PBE0-D3(BJ) on r2SCAN+rVV10 geometries gives one HCl molecule in non-crystalline TiSi2O6 (lowest-energy site in one cell, centered 2.96 Å from the nearest atom of the pristine glass, shortest contact H–O 2.02 Å) (remark: not checked against measurements; a learned potential made the glass; for the intact gas, which may also react with the glass) a binding energy of the dissolved species in the host (free gas as zero, negative if bound) of -0.47 eV. RPBE on r2SCAN geometries gives the Pd_Ni defect in trigonal Ni2Al3 (P-3m1) (chemical-potential range limited by precipitation of the pure elements or by vacancies forming spontaneously, without other compounds as competing phases) (remark: not checked against measurements) a solution energy of Pd under Ni-rich conditions, relative to bulk Pd of -0.20 eV and a solution energy of Pd under Al-rich conditions, relative to bulk Pd of -1.69 eV. r2SCAN on r2SCAN+rVV10 geometries gives one Kr atom in non-crystalline MgAl2O4 (lowest-energy site in one cell, centered 2.56 Å from the nearest atom of the pristine glass, shortest contact Kr–O 2.85 Å) (remark: not checked against measurements; a learned potential made the glass) a binding energy of the dissolved species in the host (free gas as zero, negative if bound) of 1.35 eV. r2SCAN gives K on Zr's site in ZrB2 (P6/mmm) (remark: not checked against measurements; may not be converged with the cell's size) a defect formation energy of dissolved K, chemical potentials fixed by bulk K and bulk Zr of 7.23 eV. r2SCAN+rVV10 on r2SCAN geometries predicts that interstitial Ga in densified vitreous SiO2 (charge state 0, averaged over the lowest-energy site in each cell) (remark: not checked against measurements; the glass is a bond-switching model) has a formation energy in the Ga-rich limit (bulk Ga reference) of 2.39 eV and a solution energy (atomic Ga reference) of -0.64 eV. optB86b-vdW on r2SCAN geometries gives the Pd_V defect in hexagonal vanadium nitride (P-6m2) (remark: not checked against measurements) a defect formation energy of dissolved Pd, chemical potentials fixed by bulk Pd and bulk V of 5.41 eV. RPBE on r2SCAN geometries predicts that the Cu_Rh defect in cubic rhodium aluminide (Pm-3m) (remark: not checked against measurements) has a defect formation energy of dissolved Cu, chemical potentials fixed by bulk Cu and bulk Rh of 1.99 eV. PBEsol on rescaled r2SCAN geometries gives the Br_i defect in cubic platinum (Fm-3m) (Br absorbed from Br2 gas into its preferred site, coordinated to 4 Pt) (remark: not checked against measurements; run without spin, though r2SCAN would give the crystal moments; the small cell strains the interstitial, raising its energy) a dissolution energy neglecting zero-point vibrations of 6.88 eV and a zero-point-corrected dissolution energy (zero-point term from r²SCAN) of 6.92 eV. r2SCAN predicts that S trapped at a vacancy of O in RuO2 (P42/mnm) (S next to 3 Ru and 1 O, including the vacancy's formation, S taken from S2 gas, removed O referred to the pure element) (remark: not checked against measurements; run without spin, though r2SCAN would give the crystal moments) has a dissolution energy neglecting zero-point vibrations of 2.34 eV and a ZPE-corrected solution energy of 2.40 eV. r2SCAN on r2SCAN+rVV10 geometries predicts that one Ne atom in non-crystalline Zr2Al2O7 (lowest-energy site in one cell, centered 2.55 Å from the nearest atom of the pristine glass, shortest contact Ne–O 2.61 Å) (remark: not checked against measurements; a learned potential made the glass) has a binding energy of the dissolved species in the host (free gas as zero, negative if bound) of 0.40 eV. PBEsol on r2SCAN geometries gives Cd on Al's site in Al3Sc (Pm-3m) (remark: not checked against measurements) a defect formation energy of dissolved Cd, chemical potentials fixed by bulk Cd and bulk Al of 0.34 eV. PBEsol on rescaled r2SCAN geometries gives the P_i defect in hexagonal Ti2AlC (P6_3/mmc) (energetically preferred site, P with 3 Al and 6 Ti neighbors, PH3 as the P source, H2 released) (remark: not checked against measurements) a dissolution energy neglecting zero-point vibrations of -0.59 eV and a zero-point-corrected dissolution energy (zero-point term from r²SCAN) of -0.77 eV. PBEsol on rescaled r2SCAN geometries gives Cl trapped at a vacancy of Ti in Ti5Si3 (P63/mcm) (the lowest of the inequivalent Ti sites, Cl next to 5 Ti, including the vacancy's formation, Cl taken from Cl2 gas, removed Ti referred to the pure element) (remark: not checked against measurements; a site further from the vacancy may bind it more) a dissolution energy neglecting zero-point vibrations of 1.04 eV and a zero-point-corrected dissolution energy (zero-point term from r²SCAN) of 1.07 eV. r2SCAN predicts that the Cr_Co defect in cubic cobalt disilicide (Fm-3m) (chemical-potential range limited by precipitation of the pure elements or by vacancies forming spontaneously, without other compounds as competing phases) (remark: not checked against measurements) has a solution energy of Cr under Co-rich conditions, relative to bulk Cr of 2.44 eV and a solution energy of Cr under Si-rich conditions, relative to bulk Cr of 1.21 eV. PBEsol on r2SCAN geometries gives the Pd_Ru defect in cubic RuTi (Pm-3m) (remark: not checked against measurements) a defect formation energy of dissolved Pd, chemical potentials fixed by bulk Pd and bulk Ru of 0.71 eV. PBEsol on rescaled r2SCAN geometries predicts that the F_i defect in hexagonal niobium nitride (P-6m2) (energetically preferred site, F with 3 Nb and 6 N neighbors, HF as the F source, H2 released) (remark: not checked against measurements) has a dissolution energy neglecting zero-point vibrations of 3.74 eV and a zero-point-corrected dissolution energy (zero-point term from r²SCAN) of 3.74 eV. r2SCAN on r2SCAN+rVV10 geometries gives one triplet O2 molecule in a-SiO_x with x = 1.5 (simulation cell: Si44O66) (lowest-energy site in one cell, centered 3.03 Å from the nearest atom of the pristine glass, shortest O–O contact 3.10 Å) (remark: not checked against measurements; the glass is a bond-switching model; the search can miss sites where the gas takes an electron or reacts) a binding energy of the dissolved species in the host (free gas as zero, negative if bound) of -0.11 eV. PBEsol on r2SCAN geometries gives Nb on Al's site in RuAl (Pm-3m) (remark: not checked against measurements) a defect formation energy of dissolved Nb, chemical potentials fixed by bulk Nb and bulk Al of -0.12 eV. r2SCAN+rVV10 gives one Kr atom in non-crystalline HfAl2O5 (lowest-energy site in one cell, centered 0.72 Å from the nearest atom of the pristine glass, shortest contact Kr–O 2.63 Å) (remark: not checked against measurements; a learned potential made the glass; bonds of the glass change; counted from a lower form of the glass) a binding energy of the dissolved species in the host (free gas as zero, negative if bound) of 2.54 eV and a ΔZPE of dissolution of 0.03 eV. PBEsol on r2SCAN geometries gives the Al_Si defect in orthorhombic zirconium disilicide (Cmcm) (most stable of the symmetry-inequivalent sites) (remark: not checked against measurements) a defect formation energy of dissolved Al, chemical potentials fixed by bulk Al and bulk Si of 0.07 eV. optB86b-vdW on r2SCAN geometries predicts that the Li_i defect in cubic hafnium carbide (Fm-3m) (remark: not checked against measurements) has a Li defect formation energy (reference: elemental bulk Li) of 3.60 eV. PBE0-D3(BJ) on r2SCAN+rVV10 geometries gives one Ne atom in amorphous Y2Si2O7 (at one cell's lowest site, centred 2.5 Å from the nearest atom of the undisturbed glass, closest contact Ne to O 2.56 Å) (remark: not checked against measurements; a learned potential made the glass) a binding energy of the dissolved species in the host (free gas as zero, negative if bound) of 0.20 eV. optB86b-vdW on r2SCAN geometries gives the Mn_Si defect in tetragonal molybdenum disilicide (I4/mmm) (chemical-potential range limited by precipitation of the pure elements or by vacancies forming spontaneously, without other compounds as competing phases) (remark: not checked against measurements; may not be converged with the cell's size) a solution energy of Mn under Mo-rich conditions, relative to bulk Mn of 1.03 eV and a solution energy of Mn under Si-rich conditions, relative to bulk Mn of 1.72 eV. r2SCAN gives Rh_i in amorphous TeO2 (total charge +1, EF halfway between the band edges, sample mean over cells with the metal at each cell's lowest-energy site) (remark: not checked against measurements; a learned potential made the glass) a formation energy in the Rh-rich limit (bulk Rh reference) of 0.94 eV and a solution energy (atomic Rh reference) of -4.47 eV. PBEsol on r2SCAN geometries gives Sn_i in amorphous Si4O5N2 (total charge +2, EF halfway between the band edges, sample mean over cells with the metal at each cell's lowest-energy site) (remark: not checked against measurements; a learned potential made the glass) a formation energy in the Sn-rich limit (bulk Sn reference) of 2.25 eV and a solution energy (atomic Sn reference) of -1.32 eV. r2SCAN gives the Zn_Al defect in hexagonal vanadium aluminum carbide (P6_3/mmc) (remark: not checked against measurements) a defect formation energy of dissolved Zn, chemical potentials fixed by bulk Zn and bulk Al of 0.55 eV. RPBE on r2SCAN geometries predicts that Ag on Mo's site in Mo2C (Pbcn) (remark: not checked against measurements) has a defect formation energy of dissolved Ag, chemical potentials fixed by bulk Ag and bulk Mo of 2.84 eV. RPBE on r2SCAN geometries gives the Bi_Ti defect in tetragonal TiTaN2 (I4_1/amd) (chemically ordered alloy) (remark: not checked against measurements) a defect formation energy of dissolved Bi, chemical potentials fixed by bulk Bi and bulk Ti of 8.41 eV. RPBE on r2SCAN geometries predicts that an extra Hf atom in amorphous Ta40W35Si25 (relaxed from the largest voids, mean over sites) (remark: not checked against measurements; a learned potential made the glass) has a formation energy in the Hf-rich limit (bulk Hf reference) of 1.58 eV. PBEsol on rescaled r2SCAN geometries predicts that N at a vacancy trap on the Ta sublattice of trigonal tantalum hemicarbide (P-3m1) (N in a Ta vacancy surrounded by 5 Ta and 1 C, C host atoms displaced from ideal sites, vacancy creation included, N supplied from N2 gas, removed Ta to pure Ta) (remark: not checked against measurements) has a dissolution energy neglecting zero-point vibrations of 2.87 eV and a zero-point-corrected dissolution energy (zero-point term from r²SCAN) of 2.91 eV. r2SCAN predicts that the Zr_Nb defect in cubic niobium carbide (Fm-3m) (chemical-potential range limited by precipitation of the pure elements or by vacancies forming spontaneously, without other compounds as competing phases) (remark: not checked against measurements) has a solution energy of Zr under Nb-rich conditions, relative to bulk Zr of -2.10 eV and a solution energy of Zr under C-rich conditions, relative to bulk Zr of -2.16 eV. PBE0-D3(BJ) on r2SCAN+rVV10 geometries gives one H2O molecule in non-crystalline La2Si2O7 (lowest-energy site in one cell, centered 2.52 Å from the nearest atom of the pristine glass, shortest contact H–O 1.66 Å) (remark: not checked against measurements; a learned potential made the glass; for the intact gas, which may also react with the glass) a binding energy of the dissolved species in the host (free gas as zero, negative if bound) of -1.07 eV.